Calculations on orthorhombic Ir2Pb in Pnma, #62 with HSE yield a volume of 17 Å³ per atom.

With GFN1-xTB (tight binding), we obtain for Pb4SnSe3Te2 in I4mm (remark: without LO-TO splitting) a highest zone-center phonon frequency of 192 cm⁻¹.

Calculations on tetragonal Ag3SiTe4 in I-42m, #121 with TM yield a density of states within about 0.2 eV of the Fermi level of 0.607 states/eV per atom.

With HSE, we obtain for rhombohedral Ru5Ti2 in R-3m, #166 a volume of 14 Å³ per atom.

Calculations on rhombohedral OPu in R-3m, #166 (+2.4% [1-100] uniaxial strain) with GGA-PBEsol yield a volume of 14 Å³ per atom.

Calculations on tetragonal Co4Pd in I4/mmm, #139 (under biaxial strain of -0.75% in the (100) plane) with GGA-PBEsol yield a volume of 11 Å³ per atom.

With r²SCAN, we obtain for rhombohedral Bi2CdK2Rb2 in R-3m, #166 (ε_biax = +2% in the (10-10) plane, all other strains zero) an energy relative to the unstrained cell of 3.076 meV/atom and a mean in-plane stress, positive in tension of 0.527 GPa.

With CHGNet 0.3.0 (machine-learned potential), we obtain for hexagonal N2PbTi4Zn in P-6m2, #187 (ε_biax = +1.6% in the (0001) plane, all other strains zero) an energy relative to the unstrained cell of 6.718 meV/atom and a mean in-plane stress, positive in tension of 4.385 GPa.

With GGA-PBEsol, we obtain for monoclinic Ir5Ni2Pt3 in Cm, #8 (Cm configuration, 55% heteroatomic pairs) a volume of 14 Å³ per atom.

Calculations on Pt3Zn2Sn in P-3m1 with rMS-RPBEl yield a calculated band gap of 0.0 eV.

With WC, we obtain for antiperovskite Ca3OSn in Pm-3m, #221 (under biaxial strain of +0.75% in the (110) plane) an energy relative to the unstrained cell of 1.063 meV/atom and a mean in-plane stress, positive in tension of 1.034 GPa.

With GGA-PBEsol, we obtain for TiTa2C in Cmmm a density of states within about 0.2 eV of the Fermi level of 0.514 states/eV per atom and a mean Fermi velocity of 3.245 10⁵ m/s.

Calculations on monoclinic Al5Hf2Ir in C2/m, #12 with r2SCAN+D3(BJ)-ATM yield a volume of 17 Å³ per atom.

With PBEsol+DMFT, we obtain for tetragonal Al2Fe5Ga in P4/mmm, #123 a largest lasting moment of a d shell in the paramagnet of 2.202 μB and a largest instantaneous moment of a d shell of 2.529 μB.

Calculations on orthorhombic CdHg2Mg2Te5 in C222, #21 with PET-OMAD-S (machine-learned potential) yield a formation energy of -0.5 eV per atom.

With r²SCAN, we obtain for monoclinic AlZn2 in C2/c, #15 (using the Ag2Al cell parameters) a density of states within about 0.2 eV of the Fermi level of 0.344 states/eV per atom.